First-principles data

- clean Si(001)-2×1 with its top two layers of Ge, neutral Te atom on Si's site, 2.36 nm² slab cell: rev-vdW-DF2//r2SCAN+rVV10 (remark: r2SCAN+rVV10 missed its lab check; includes a rearrangement of the surface; may include the trapping of the dopant's carrier; the dopant has lost some of that site's bonds) segregation energy to the 4th atomic layer from the 9th, under a dimer row (negative = energetically favored) -0.95 eV